With DFT-PBEsol, we obtain for Sn$_4$Se$_3$S in Cm, #8 a frequency of the highest optical mode at Γ in the computed cell of 265.5 cm^-1 and a mixing energy relative to SnS and SnSe in the I4/m structure of 2.886 meV per atom.
With DFT-HSE06, we obtain for Ba$_2$Y$_2$O$_5$ in Ima2, #46 a frequency of the highest optical mode at Γ in the computed cell of 649.4 cm^-1.
With DFT (LDA), we obtain for Sr$_2$CaSnO in P4/mmm, #123 a frequency of the highest optical mode at Γ in the computed cell of 362.0 cm^-1.
With DFT-HSE06, we obtain for LaYO4 in P1 a frequency of the highest optical mode at Γ in the computed cell of 911.6 cm^-1 and a mixing energy relative to LaO$_2$ and YO$_2$ in the Amm2 structure of 12.41 meV per atom.
Calculations on Li$_2$InAlS$_4$ in I$\bar{4}$2m, #121 with DFT-PBEsol yield a frequency of the highest optical mode at Γ in the computed cell of 458.1 cm^-1.
Calculations on Ag2GaBSe2S2 in C2 with PET-OMAD-S (machine-learned potential) yield a frequency of the highest optical mode at Γ in the computed cell of 616.8 cm^-1 and a mixing energy relative to Ag$_2$GaBS$_4$ and Ag$_2$GaBSe$_4$ in the I$\bar{4}$ structure of 2.940 meV per atom.
Calculations on TaRhAuMn in I$\bar{4}$m2, #119 (in the TaRhNiMn lattice) with MACE-MPA-0 (machine-learned potential) yield a frequency of the highest optical mode at Γ in the computed cell of 260.0 cm^-1.
With PET-OMat-S (machine-learned potential), we obtain for CaLa2Pt3 in P4/mmm a frequency of the highest optical mode at Γ in the computed cell of 197.3 cm^-1.
With DFT-PBEsol, we obtain for KTlS in P3m1, #156 a frequency of the highest optical mode at Γ in the computed cell of 225.7 cm^-1.
With PET-OMat-S (machine-learned potential), we obtain for YCoRuP$_2$ in F222, #22 a frequency of the highest optical mode at Γ in the computed cell of 418.7 cm^-1 and a mixing energy relative to YCo$_2$P$_2$ and YRu$_2$P$_2$ in the I4/mmm structure of 37.09 meV per atom.
With DFT-PBEsol, we obtain for RbScZnBr$_4$Cl$_2$ in C2, #5 a frequency of the highest optical mode at Γ in the computed cell of 297.5 cm^-1 and a mixing energy relative to RbScZnBr$_6$ and RbScZnCl$_6$ in the P312 structure of 0.179 meV per atom.
With PET-MAD-S 1.6 (machine-learned potential), we obtain for Sr$_2$Ir$_2$CdSi in P4mm, #99 a frequency of the highest optical mode at Γ in the computed cell of 383.1 cm^-1.
Calculations on LaPbO in P4/nmm, #129 with DFT-HSE06 yield a frequency of the highest optical mode at Γ in the computed cell of 500.3 cm^-1.
With DFT-PBEsol, we obtain for GaAs (gallium arsenide) in P4$_2$/mnm, #136 a frequency of the highest optical mode at Γ in the computed cell of 279.5 cm^-1.
Calculations on Ca$_2$In$_2$I$_3$Cl$_3$ in Cm, #8 with DFT-r2SCAN yield a frequency of the highest optical mode at Γ in the computed cell of 215.5 cm^-1 and a mixing energy relative to CaInCl$_3$ and CaInI$_3$ in the Cmcm structure of 6.058 meV per atom.
With DFT-PBEsol, we obtain for Mg$_3$NiO$_4$ in Pm$\bar{3}$m, #221 (uniaxially strained by +1.5% along [110]) a frequency of the highest optical mode at Γ in the computed cell of 548.3 cm^-1, a maximum local spin moment of 1.286 Bohr magnetons, a strain energy per atom of 1.827 meV per atom and a σ (uniaxial, tension positive) of 4.231 GPa.
Calculations on Ag$_2$B$_2$Te$_2$SSe in C2, #5 with DFT-HSE06 yield a frequency of the highest optical mode at Γ in the computed cell of 646.1 cm^-1.
Calculations on Y$_2$In$_2$Se$_5$S in Cm, #8 with HSE06+D3(BJ) yield a frequency of the highest optical mode at Γ in the computed cell of 301.8 cm^-1 and a mixing energy relative to YInSe$_3$ and YInS$_3$ in the P3m1 structure of 23.91 meV per atom.
With DFT-r2SCAN, we obtain for Ba$_2$CuO$_2$Cl in R$\bar{3}$m, #166 a frequency of the highest optical mode at Γ in the computed cell of 646.2 cm^-1.
Calculations on SrCu2O2 in I41/amd with DFT-r2SCAN yield a frequency of the highest optical mode at Γ in the computed cell of 614.6 cm^-1.
Calculations on Al$_3$InP$_3$Sb in Pmm2, #25 with DFT-r2SCAN yield a frequency of the highest optical mode at Γ in the computed cell of 438.7 cm^-1 and a mixing energy relative to In$_4$P$_3$Sb and Al$_4$P$_3$Sb in the Pmm2 structure of 6.639 meV per atom.
With DFT-PBEsol, we obtain for LaVO$_4$ (lanthanum vanadate) in I4$_1$/a, #88 a frequency of the highest optical mode at Γ in the computed cell of 835.3 cm^-1.
With PET-MAD-S 1.6 (machine-learned potential), we obtain for Li$_2$AgCu$_2$ in I4/mmm, #139 a frequency of the highest optical mode at Γ in the computed cell of 415.1 cm^-1.
With DFT-r2SCAN, we obtain for SrCl$_2$ (strontium chloride) in Pnma, #62 a frequency of the highest optical mode at Γ in the computed cell of 215.8 cm^-1.
Calculations on ScBi3Se4Te2 in Cm with r²SCAN+D3(BJ) yield a frequency of the highest optical mode at Γ in the computed cell of 231.9 cm^-1.
With DFT-HSE06, we obtain for BaZrAsPO$_8$ in Cm, #8 a frequency of the highest optical mode at Γ in the computed cell of 1166 cm^-1.
Calculations on CsKH$_2$O$_2$ in P1, #1 with DFT-r2SCAN yield a frequency of the highest optical mode at Γ in the computed cell of 3597 cm^-1.
Calculations on Cs2Cu2Cl2IBr in Amm2 with DFT-r2SCAN yield a frequency of the highest optical mode at Γ in the computed cell of 241.9 cm^-1 and a mixing energy relative to CsCuClBr and CsCuClI in the Cmcm structure of 5.233 meV per atom.
With DFT-PBEsol, we obtain for Cd$_4$SeS$_2$Te in Cm, #8 a frequency of the highest optical mode at Γ in the computed cell of 260.9 cm^-1.
Calculations on Hf$_2$PdAu$_3$ in P4mm, #99 with PET-OMat-S (machine-learned potential) yield a frequency of the highest optical mode at Γ in the computed cell of 162.8 cm^-1.
With DFT-r2SCAN, we obtain for Rb2SnBrCl3I2 in Fmm2 a frequency of the highest optical mode at Γ in the computed cell of 286.7 cm^-1.
Calculations on Hf$_4$Ni$_4$AlGaSb$_2$ in I$\bar{4}$, #82 with DFT-r2SCAN yield a frequency of the highest optical mode at Γ in the computed cell of 327.5 cm^-1 and a mixing energy relative to Hf$_2$Ni$_2$AlSb and Hf$_2$Ni$_2$GaSb in the I$\bar{4}$2d structure of 0.182 meV per atom.